Within rev-vdW-DF2, trigonal Mo1 Te4 V1 (P-3m1, #164) (-2% (0001) biaxial strain) is found to have an electronic density of states near the Fermi level (within about 0.4 eV) of 0.498 states/eV per atom, a degree of spin polarisation around EF of -4.20 %, a maximum spin magnetic moment on a single atom of 0.772 μB, a strain-induced change in total energy of 8.664 meV atom⁻¹ and a mean in-plane stress (negative in compression) of -2.706 GPa.

tetragonal La4 S7 Sb1 (P-4m2, #115) (in the unit cell of La4AsS7) was studied in HSE06, where its electronic density of states near the Fermi level (within about 0.4 eV) equals 0.173 states/eV per atom.

Within optB88-vdW, Cr3C (Pnma) is found to have an electronic density of states near the Fermi level (within about 0.4 eV) of 0.854 states/eV per atom.

LaCrO4 (C2/c) (on the lattice of LaMoO4) was studied in r2SCAN, where its electronic density of states near the Fermi level (within about 0.4 eV) equals 0.269 states/eV per atom, its degree of spin polarisation around EF equals 99.97 % and its maximum spin magnetic moment on a single atom equals 0.980 μB.